Compound; Symmetry; Case; Method; c-axis Drude plasma frequency [eV]; Bulk resistivity × MFP, directional mean [10⁻¹⁶ Ω m²]; Resistivity–mean free path product in the basal plane [10⁻¹⁶ Ω m²]; ρ0 × λ (∥ c) [10⁻¹⁶ Ω m²]
TaVCN; P3m1; on the lattice of TaNbCN; PBEsol; 4.514; 11.46; 14.66; 7.979